Computed values

At the r²SCAN level, the (100) surface of Ta6Ru5Rh (C2/m) (12.5 Å film) shows a surface energy of 3.0 J/m².
According to LDA, the (100) surface plane of tetragonal CsCuBr3 (I4/mmm, tetragonal) (3.7 Å slab) has a surface energy of 0.4 J/m².
According to PET-OMAD-S (machine-learned potential), the (001) surface of MgRh4Ge6 (I-42m) (13.6 Å film) has a surface energy of 1.5 J/m².
According to WC, the (110) surface plane of tetragonal Mg3HfPd4 (P4/mmm, tetragonal) (11.5 Å slab) (remark: doubtful: it includes the strain energy of another functional's geometry) has a surface energy of 1.4 J/m².
According to MACE-MPA-0 (machine-learned potential), the (100) surface of Co2NiAl (I-4m2) (9.1 Å film) has a surface energy of 2.2 J/m².
According to PBEsol, the (110) surface of Nb4Ru5Zn (P4/mmm) (4.4 Å film) has a surface energy of 2.2 J/m².
According to r²SCAN, the (10-10) surface plane of trigonal Ga6SbAs5 (P31m, trigonal) (12.1 Å slab) has a surface energy of 0.6 J/m².
According to MACE-MPA-0 (machine-learned potential), the (11-20) surface plane of rhombohedral AuSn2Sb (R3m, rhombohedral) (6.2 Å slab) has a surface energy of 0.4 J/m².
At the HSE12+SOC level, the (010) surface plane of monoclinic CsPdBr3 (C2/m, monoclinic) (10.7 Å slab) (remark: doubtful: it includes the strain energy of another functional's geometry) shows a surface energy of 0.0 J/m².
At the HSE06 level, the (101) surface plane of tetragonal CaRuP (P4/nmm, tetragonal) (10.4 Å slab) (remark: doubtful: it includes the strain energy of another functional's geometry) shows a surface energy of 1.1 J/m².
At the r²SCAN level, the (11-20) surface plane of hexagonal ordered LaNiAs0.5P0.5 (P-6m2, hexagonal) (8.1 Å slab) shows a surface energy of 1.3 J/m².
According to r2SCAN+D3(BJ)-ATM, the (10-10) surface of Zr3Au3Cu2 (P-62m) (5.9 Å film) has a surface energy of 2.3 J/m².
At the EAM (force field) level, the (101) surface plane of tetragonal Co4Pt5Ni4 (I4/m, tetragonal) (10.2 Å slab) shows a surface energy of 2.7 J/m².
At the r²SCAN level, the (110) surface plane of rock-salt ScSe (3.8 Å slab) shows a surface energy of 0.9 J/m².
At the GAM level, the (101) surface plane of tetragonal Y2Sb (P4/nmm, tetragonal) (11.7 Å slab) (remark: doubtful: it includes the strain energy of another functional's geometry) shows a surface energy of 1.3 J/m².
At the r²SCAN level, the (110) surface plane of tetragonal CoPt2 (I41/amd, tetragonal) (8.0 Å slab) shows a surface energy of 2.1 J/m².
At the HSE06 level, the (100) surface plane of tetragonal GdCuGa3 (I4mm, tetragonal) (6.1 Å slab) (remark: doubtful: it includes the strain energy of another functional's geometry) shows a surface energy of 1.2 J/m².
At the PBEsol level, the (001) surface plane of orthorhombic W2Mo (Cmcm, orthorhombic) (11.1 Å slab) shows a surface energy of 3.4 J/m².
According to HSE06, the (100) surface plane of orthorhombic Ag7Cu (Cmmm, orthorhombic) (7.8 Å slab) (remark: doubtful: it includes the strain energy of another functional's geometry) has a surface energy of 0.9 J/m².
According to PBEsol, the (110) surface plane of tetragonal MgSnBi2 (I-42d, tetragonal) (14.2 Å slab) has a surface energy of 0.4 J/m².
According to HSEsol, the (010) surface of SrBiO2Cl (P21/m) (8.4 Å film) (remark: doubtful: it includes the strain energy of another functional's geometry) has a surface energy of 0.5 J/m².
At the PET-OMat-S (machine-learned potential) level, the (11-20) surface plane of rhombohedral NiAgCu3 (R3m, rhombohedral) (5.2 Å slab) shows a surface energy of 1.4 J/m².
According to PET-MAD-S 1.6 (machine-learned potential), the (110) surface plane of tetragonal Sc4RhPd3 (P4/mmm, tetragonal) (11.3 Å slab) has a surface energy of 1.4 J/m².
According to HSE06, the (11-20) surface plane of hexagonal Pt2SnBi (P-6m2, hexagonal) (8.5 Å slab) (remark: doubtful: it includes the strain energy of another functional's geometry) has a surface energy of 0.9 J/m².